DFT results

At the r2SCAN meta-GGA level, Te diffusion in fcc Ag (bulk) (remark: this method missed its lab check) shows an energy penalty for substitutional occupancy by Te relative to its most stable state there of 0.00 eV and an energy of the Te–vacancy pair on the Ag lattice sites above the Te ground-state configuration there of 0.53 eV.